Computed values

## m-HfO2 (-101) slab in vacuum (P21/c, 8 cation layers), with 4 H2O taken up on each face per 35 Å² cell
r2SCAN+rVV10 results
remark: not checked against measurements; some molecules are loosely bound and turn easily; sensitive to the arrangement of H; the k-mesh can miss a band edge
average ionization potential of the two surfaces: 6.13 eV
electron affinity E_vac − EC (avg. of both sides): 1.49 eV
theoretical bandgap energy (counting any surface states): 4.6 eV

## m-Hf0.5Zr0.5O2 (-101) slab in vacuum (P21/c, 8 cation layers), Hf and Zr in alternate planes, bare
one-shot HSE06 on r2SCAN+rVV10 orbitals and geometries results
remark: not checked against measurements; the k-mesh can miss a band edge
average ionization potential of the two surfaces: 7.50 eV
electron affinity E_vac − EC (avg. of both sides): 1.68 eV
theoretical bandgap energy (counting any surface states): 5.8 eV

## a free-standing (010) film of 6 cation layers cut from monoclinic (P21/c) ZrO2, at +1.5% biaxial strain, bare
r2SCAN+rVV10 results
remark: the same calculation in HSE06 missed its lab check; the k-mesh can miss a band edge
mean bulk-based ionization potential (IP) of the top and bottom surfaces: 8.04 eV